According to HISS, ZrCd(100) surface (space group P4/nmm, no. 129) (9.2 Å thick) has a work function of 3.4 eV.

According to hybrid DFT (HSE06), the (001) surface of Rb (elemental rubidium) (space group I4/mmm, no. 139) (5.3 Å thick) has a work function of 1.9 eV. Experiment gives Rb (Im-3m) a work function of 2.13 eV (approximate, photoelectric threshold).

At the hybrid DFT (HSE06) level, CsF2(001) surface (space group I4/mmm, no. 139) (17.8 Å thick) shows a work function of 7.4 eV.

According to DFT (r2SCAN), Nb4RhPt3(110) surface (space group P4/mmm, no. 123) (7.9 Å thick) has a work function of 4.5 eV.